Calculations on O hopping between interstitial positions in orthorhombic NiSi (nickel monosilicide) (Pnma) with DFT (r2SCAN) (remark: not checked against measurements) yield a diffusion barrier along [010] without ZPE correction of 0.52 eV and a migration energy E_m along [010] including zero-point energy of 0.49 eV.
Calculations on Br migration by the interstitial mechanism in Ni2Si (Pnma) (at rest Br takes a site of Si and pushes that atom out) with r2SCAN+rVV10 on rescaled r2SCAN geometries (remark: not checked against measurements; the whole cell distorts with the interstitial, so it may depend much on the cell's size; the small cell strains the interstitial, raising its energy; the small cell strains the saddle, raising its energy; the whole cell distorts at a saddle, so it may depend much on the cell's size; an unconverged hop may be higher; a lower path may have been missed) yield a diffusion barrier along [010] without ZPE correction of 0.88 eV and a diffusion barrier along [010] with r2SCAN zero-point correction of 0.87 eV.